[r2SCAN+rVV10] NbP(001) grown on Zr9S2(001) (remark: the work of separation and contact potential missed their lab checks): work of interfacial separation = 3.61 J/m^2, contact potential = 0.93 eV
[r2SCAN+rVV10] trigonal SiO2(01-11) grown on AlAsO4(01-12): work of interfacial separation = 2.04 J/m^2, interfacial dipole shift = 0.09 eV
[r2SCAN+rVV10] PbSe(100) grown on SiC2N4(100): work of interfacial separation = 0.16 J/m^2, shortest interatomic distance across the interface = 3.21 angstrom, interfacial dipole shift = 0.26 eV
[r2SCAN+rVV10] film of Au(001) on Mo2C(101): work of separation (WoS) = 2.91 J/m^2, effective work of adhesion min(W_sep, 2γ_metal) = 2.79 J/m^2, Young's contact angle = 0 degrees
[r2SCAN+rVV10] Y3Al5O12(110) grown on cubic CdSe(110): work of interfacial separation = 0.80 J/m^2, interfacial dipole shift = -0.47 eV
[r2SCAN+rVV10] Mg3P2(110) grown on Y3Al5O12(110): work of interfacial separation = 1.86 J/m^2, interfacial dipole shift = 1.51 eV
[r2SCAN+rVV10] MgSe(100) grown on SiO2(101) (P43212): work of interfacial separation = 1.18 J/m^2, interfacial dipole shift = -1.09 eV
[r2SCAN+rVV10] MnPd(001) grown on PrSF(001) (remark: this method failed a lab check: work of separation): work of interfacial separation = 1.51 J/m^2